DFT results

1. dissociation of adsorbed CH<sub>3</sub>CCHC(CH<sub>3</sub>)O into adsorbed CH<sub>3</sub>CCH and CH<sub>3</sub>CO on the Si-terminated CoSi<sub>2</sub>(111) surface: harmonic transition-state theory on optB88-vdW//rev-vdW-DF2 (remark: the same calculation in rev-vdW-DF2 missed its lab check on barriers) log10 of the forward rate constant in s⁻¹ at 200 °C 6.0, log10 of the forward rate constant in s⁻¹ at 300 °C 7.1, log10 of the forward rate constant in s⁻¹ at 400 °C 7.9, log10(k<sub>rev</sub>/s⁻¹) at 300 °C, per site at unit coverages 5.4
2. surface step IrF<sub>6</sub>* + Si* → IrF<sub>5</sub>* + SiF* on the (111) face of iridium: harmonic transition-state theory on rev-vdW-DF2 (remark: this method missed its lab check on barriers) 200 °C forward rate constant per site at unit coverages, log10(k/s⁻¹) 8.8, 300 °C forward rate constant per site at unit coverages, log10(k/s⁻¹) 9.5, 400 °C forward rate constant per site at unit coverages, log10(k/s⁻¹) 10.0, log10(k<sub>rev</sub>/s⁻¹) at 300 °C, per site at unit coverages -14.2